Computed values

Calculations on monoclinic Ag2MnSnO4 in Pc, monoclinic with PBE+U yield a net spin moment of 0.00 Bohr magnetons per atom.

Calculations on trigonal Ga2AlP3 in P3m1, trigonal (at the lattice parameters of Ga2AlAs3) with GGA-PBEsol yield a C13 of 11.98 GPa, a C33 of 120.4 GPa and a C44 of 40.72 GPa.

Calculations on monoclinic GeSiO4 in P2_1/c, monoclinic with PBE+D3(BJ) (remark: doubtful: it includes the strain energy of another functional's geometry) yield a configurational energy (Pmn21 ordering taken as zero) of -10.60 meV per atom.

With GGA-PBEsol, we obtain for Ge2N2O in Cmc21 (on the lattice of Ti2N2O) an average nearest-neighbor distance ⟨dNN⟩ of 1.846 angstrom and a Ge-site bond length averaged over the 4 nearest neighbours of 1.877 angstrom.

With PET-OMAD-S (machine-learned potential), we obtain for trigonal In2BP3 in P3m1, trigonal an E_form of 0.11 eV atom⁻¹.

Calculations on monoclinic KRbY2Cd2As4 in Cm, monoclinic ((001) biaxial strain, ε = +3%) with GGA-PBE yield a conduction-band effective mass of 0.35 mₑ.

Calculations on Ga4PSb3 in P-4m2 (on the lattice of In4PSb3) with GGA-PBEsol (remark: without LO-TO splitting) yield a top zone-centre optical mode of 244 1/cm.

Calculations on orthorhombic Zn6CN2Te in Pmn2_1, orthorhombic with GGA-PBE yield a distance from Zn to its farthest first-shell neighbor of 2.058 angstrom.

Calculations on NbMo3S7Se in P3m1 with PBE+D3(BJ) yield an E_form of -1.01 eV atom⁻¹.

Calculations on rhombohedral Mo2N in R-3m, rhombohedral (under uniaxial strain of +1.5% in the [0001] direction, other dimensions fixed) with GGA-PBE yield an electronic density of states near the Fermi level (within about 0.2 eV) of 0.568 states/eV per atom and an average electron speed at the Fermi level of 4.015 10⁵ m/s.

With PET-OMat-S (machine-learned potential), we obtain for rhombohedral InAuSb2 in R3m, rhombohedral a Voigt–Reuss–Hill shear modulus of 6.49 GPa, a Hill-averaged Young's modulus of 18.54 GPa, a C11 of 60.40 GPa, a C12 of 37.54 GPa, a C13 of 36.28 GPa and a C33 of 51.74 GPa.

Calculations on BaFe2NbO6 in R3 with GGA-PBEsol yield an electronic density of states near the Fermi level (within about 0.2 eV) of 0.738 states/eV per atom, a spin polarization near the Fermi level of 21.43 % and a maximum site-projected spin moment of 3.506 μ_B.